bare rutile GeO2(110), ordered monolayer of the carboxylic acid C19H38O2 (R-COOH → RCOO* + H*, R = octadecyl, H* on a surface anion), 4.2 molecules per nm², 3 per cell by rev-vdW-DF2 (remark: this kind of calculation missed its lab check; sensitive to the slab's thickness; such tilts were far too large) → average tail tilt angle from the surface normal 43.7 degrees
InAs(110) at zero adsorbate coverage, etch step (*As)2(*AsF)InF → the surface without it + InF(g) (InF leaving; once the site has reacted with 1 F2), lateral cell area of 1.57 nm² by HSE06-D3(BJ)//r2SCAN+rVV10 (remark: not checked against measurements; it's only for a move to another site) → E_rxn to the adsorbed product state 0.93 eV
wurtzite AlN (space group P63mc), Zr on Al's site next to a vacancy of N, charge +1, spin 1/2, about Cs symmetry, nucleus: Zr with 4 N at 2.04 to 2.79 Å, part of the defect and with the most spin by r2SCAN on HSE06 geometries → site spin magnetisation (Voronoi-cell integration) 0.446 electrons
α-Al2O3(1-102) (initially bare) after replacement of 6.6 O/nm² with 2 Cl per O, removal of one surface atom as AlCl3(g), lateral cell area of 1.22 nm² by HSE06//r2SCAN+rVV10 (remark: not checked against measurements; a rebuilt layer, which a real surface needn't reach; an upper bound) → ΔE_rem (minimum over sites found, any ligands supplied by the surface) 0.81 eV
gas-phase reaction SiF4 + (CH3)3CNH2 → SiF3NHC(CH3)3 + HF by ωB97X-D3(BJ) → length of the newly formed Si–N bond in the first product 1.67 Å, first-product Mayer bond order for the newly created Si–N bond 1.27, Hirshfeld atomic charge of silicon in product 1 0.58 e, H-F bond length in the second product (bond formed by the reaction) 0.93 Å, MBO(H–F) for the new bond in the second product 0.97
Hf0.5Zr0.5O2:(Al,Ta) in the polar Pca2₁ phase, on 6.25% and 6.25% of cation sites respectively, polar-phase (001) in-plane lattice, ε_∥ = 0%, this phase in its lowest-energy epitaxial orientation, single quasirandom Hf14Zr14Al2Ta2O64 supercell by HSE06 on r2SCAN+rVV10 geometries (remark: not checked against measurements) → HOMO energy relative to the polar Pca2_1 film, anion-aligned 0.00 eV, ΔE_C relative to the polar Pca21 film (aligned at the anions) 0.00 eV
4H polytype of SiC (P6₃mc) with thallium substituted for 2.78% of its carbon atoms (1.3×10²¹ dopants per cm³), dopants: neutral and periodic, site: hexagonal, neighbors: 4 Si, lattice: undoped r2SCAN, site symmetry: 3m, SOC: off by LAK on r2SCAN geometries (remark: not checked against measurements; another form is close in energy, and other methods may prefer it) → doping-induced valence band edge shift (aligned at the host cores) -0.178 eV, Bloch character retained by the valence band edge 81 %, projection of the VBM state onto Tl 0.7 %, VBM spin splitting (minority − majority) 0.012 eV, doping-induced conduction band edge shift (aligned at the host cores) -0.036 eV, conduction-band-edge spectral weight after doping 84 %
lone Ag adatom at a step of Rh(100) whose edge runs along a close-packed row by DFT (PBEsol) (remark: the same calculation in r2SCAN+rVV10 missed its lab check on barriers) → terrace hopping barrier, upper terrace 0.512 eV, activation energy for adatom hopping along the foot of the step 0.332 eV, interlayer hopping barrier E_a, upper step edge → lower terrace 0.760 eV, Ehrlich–Schwoebel barrier for hopping (step-descent saddle energy minus terrace saddle energy) 0.271 eV
fluorinated m-HfO2(001) with 7.6 bridging F/nm², surface Hf atom (bonded to 5 O and 2 F, and to O of the adsorbate; 1.4 Å below the adsorbate-free surface's top heavy atom) beside reacted hexafluoroacetylacetone (enol) (split into C5HF6O2 (on Hf) and H (on O)), surface concentration Γ = 0.95 nm⁻² by r2SCAN+rVV10 (remark: one of several forms of this termination; the surface is metastable, as it has a lower form; other products may be lower) → minimum Hf–O bond length 2.03 Å, longest Hf–O bond length 2.31 Å, minimum Hf–F bond length 2.06 Å, longest Hf–F bond length 2.17 Å, Hf–O bond length to the adsorbate 2.24 Å
gallium arsenide, gallium-site silicon paired with arsenic-site silicon (SiGa–SiAs), charge 0, atom: Si with 1 Si at 2.34 Å and 3 Ga at 2.40 Å, part of the defect by PBEsol ΔSCF on r2SCAN geometries (remark: such values missed their lab check; one k-point can split like atoms by about 0.3 eV; the frozen core may make Si's shifts 10 to 20% too large; less sure, as charge may have moved towards the hole) → Si 2p core-level shift with respect to Si_Ga in the +1 charge state -2.13 eV
the reaction Si3H8* → SiH3SiHSiH3* + H* on Si-terminated C54-TiSi2(111) precovered with 5.9 I per nm², 1.36 nm² cell by rev-vdW-DF2 (remark: this method missed its lab check on clean surfaces' barriers; it may split as it lands; the layer has a lower arrangement that the search missed) → forward activation barrier from the adsorbed reactant 1.16 eV
fluorinated β-Ga2O3(010) with 11.6 F/nm², ligand transfer F* + AlCl(CH3)2 → CH3* + AlFCl(CH3), which hands CH3 to a top Ga atom (originally bonded to 3 F and 2 O; already with 2 CH3 in place of as many F; already 2.8 Å from its original site), lateral cell area of 1.37 nm² by rev-vdW-DF2//r2SCAN+rVV10 (remark: not checked against measurements; the surface is metastable, as it has a lower form) → energy of adsorption before the reaction step (negative if bound) -1.56 eV
bare Cu(100), reacted Si2H6 (split into 2 × SiH3 (on Cu)), coverage 0.99 per nm² by r2SCAN on r2SCAN+rVV10 geometries (remark: other products may be lower) → WF after adsorption 4.46 eV
Hf0.5Zr0.5O2 with the monoclinic P21/c structure and dual cation substitution by Al (6.25%) and P (6.25%), zero pressure, one Hf14Zr14Al2P2O64 SQS by DFT (PBEsol) (remark: a more distorted form of the stress-free monoclinic phase is lower) → average clamped static dielectric constant 18.3, lowest principal low-frequency permittivity at constant strain, electronic plus ionic 15.8, intermediate principal value of the clamped static dielectric tensor 18.2, largest principal static relative permittivity ε^S 20.9
MoI4 on silicon-terminated tetragonal MoSi2(112) with a pre-existing CH3 coverage of 6.5 per nm², simulation cell of 1.24 nm² in the surface plane by optB88-vdW//rev-vdW-DF2 (remark: the same calculation in rev-vdW-DF2 missed its lab check on clean surfaces; the surface itself rearranges; an adsorbed state may be short-lived; it may split as it lands; the layer has a lower arrangement that the search missed; may include a further rebuilding of the surface; it binds differently on the clean surface) → weakening of adsorption relative to the clean surface (positive if weaker) 2.72 eV
antipolar orthorhombic (Pbca) HfO2 with La on 6.25% of the cation sites and Ta on 6.25% of the cation sites, clamped to the polar phase's (001) plane at 0% biaxial strain, in its own lowest orientation, one quasi-random Hf28La2Ta2O64 cell by DFT (r2SCAN) (remark: not checked against measurements) → shortest pseudocubic lattice parameter 5.046 Å, middle pseudocubic lattice parameter 5.070 Å, maximum pseudocubic lattice parameter 5.274 Å